Simulation summary

When GaS (P63/mmc) is measured, the formation enthalpy is -194.1 kJ/mol (298 K). With r2SCAN+rVV10, we obtain for beta-GaS [P63/mmc] a formation energy of -0.77 eV/atom.

Calculations on Hg2Se3Zn [Imm2] with r2SCAN+rVV10 yield a density of 7.32 g/cm³, an energy above competing phases of 25 meV/atom and a cohesive energy of 2.30 eV/atom.

With Boltzmann equation in the hybrid HSE06, we obtain for AlAsGaP [I212121] (temperature: 300) a mean lattice thermal conductivity at 300 K by the Boltzmann equation in HSE06 of 31.58 W/(m K), a lattice thermal conductivity in HSE06 at 300 K in the worst direction of 29.78 W/(m K), a ratio of the lattice thermal conductivity in HSE06 at 300 K in the best direction to that in the worst of 1.11, a mean width of the phonons, as a share of their frequency, in HSE06 at 300 K of 0.5 % and a share of the lattice thermal conductivity that is tunnelling between modes at 300 K by the Boltzmann equation in HSE06 of 0.23 %.

Calculations on IrSbTe [P213] with DFT (r2SCAN) yield a lattice thermal conductivity in its best direction at 300 K by the Boltzmann equation in r2SCAN of 17.75 W/(m K).

With r2SCAN, from the optical spectrum, we obtain for Al3Ca2Sn [R-3m] a plasma energy of the free electrons of 5.07 eV.

With r2SCAN+rVV10, we obtain for SbSn3Y2 [I41/amd] a bulk modulus of 65 GPa.

As measured, BP (F-43m) has a band gap of 2.1 eV (zincblende, 300 K). With hybrid DFT (HSE06), we obtain for zinc-blende BP [F-43m] a calculated band gap of 1.95 eV.

Calculations on Mg4Nb2O9 [P-3c1] with Boltzmann equation in r2SCAN yield a share of the lattice thermal conductivity that is tunnelling between modes at 300 K by the Boltzmann equation in r2SCAN of 8.22 %, a ratio of the best direction's lattice thermal conductivity to the worst's at 300 K by the Boltzmann equation in r2SCAN of 1.07, a lattice thermal conductivity in its worst direction at 300 K by the Boltzmann equation in r2SCAN of 7.44 W/(m K), a mean width of the phonons, as a share of their frequency, at 300 K by the Boltzmann equation in r2SCAN of 1.77 % and a mean lattice thermal conductivity in r2SCAN at 300 K of 7.6 W/(m K).